Computed values

Co-1212 (Sr2YCu2CoO7) by r²SCAN+U → electron density-of-states effective mass 2.5 mₑ, CB effective density of states at 300 K 9.8e+19 cm⁻³, ΔE to next CB (same spin) 0.00 eV, effective mass (holes) 0.60 mₑ, density of states effective mass of holes 2.5 mₑ, effective DOS Nv (T = 300 K) 9.8e+19 cm⁻³
LiAgBr4 (space group C2/c) by r²SCAN with spin–orbit coupling → r2SCAN gap with SOC 0.51 eV
orthorhombic Ba2MgZrS5 (space group No. 36) by r²SCAN+rVV10 → G 26.2 GPa, modulus of elasticity 66.5 GPa, lateral contraction ratio ν 0.27, mass density 4.02 g cm⁻³, bulk modulus of elasticity 46.9 GPa, universal anisotropic index 0.50
Y4UP5 (space group Immm) by r²SCAN → calculated SOC-corrected band gap 0.00 eV
rhombohedral K2YInCl6 (space group No. 146) by r²SCAN+rVV10 → K/G 4.11, vl 2.98 km/s, transverse acoustic velocity 1.28 km/s, mean sound velocity vm 1.44 km/s, θD 135 K, κ_min 0.30 W/m·K
orthorhombic SrZnAl (space group No. 62) by r²SCAN → Im ε_inter at ħω = 3 eV 13, Im ε_inter at ħω = 5 eV 3.9
hexagonal ScCoSn (space group No. 189) by r²SCAN → shortest Co–Sn distance 2.64 angstrom, shortest Sc–Co distance 2.82 angstrom
tetragonal ordered Zr0.5Ti1.5As (space group No. 107) by r²SCAN → number of electrons in occupied 4d states per Zr atom 3.3, occupied Zr 4d band center relative to the Fermi level -2.50 eV, number of electrons in occupied 3d states per Ti atom 3.0, occupied Ti 3d band center relative to the Fermi level -1.56 eV, number of electrons in occupied 4s states per As atom 1.5, occupied As 4s band center relative to the Fermi level -12.11 eV